Calculated properties

* 4H-SiC, substitutional B on the C site paired with substitutional O on the C site (BC–OC), 4H polytype, charge 0, Cs symmetry, atom: the defect's B, with 4 Si as neighbours: RPBE at r2SCAN's lattice single-atom (Einstein) wavenumber (stiffest axis, with all other atoms held) 838 cm-1